First-principles data

Task: estimate the ωB97M-V//ωB97X-D3(BJ) result for gaseous HCS (name: thioformyl radical).
Answer: S 3p contribution to the orbital occupied by the extra electron at the optimized anion geometry 49 %, C 2p contribution to the orbital occupied by the extra electron at the optimized anion geometry 33 %, C 2s contribution to the orbital occupied by the extra electron at the optimized anion geometry 9 %, proportion of the added electron's orbital lying outside the occupied shells of the free atoms at the optimized anion geometry 5 % and r.m.s. radius of the attached electron's orbital in the geometry-optimised anion 1.8 Å

Task: estimate the ωB97M-V//ωB97X-D3(BJ) result for gaseous MnS2 (name: manganese disulfide) (remark: spin-contaminated).
Answer: S 3p contribution to the orbital occupied by the extra electron at the optimized anion geometry 92 %, Mn 3d contribution to the orbital occupied by the extra electron at the optimized anion geometry 4 % and r.m.s. radius of the attached electron's orbital in the geometry-optimised anion 2.4 Å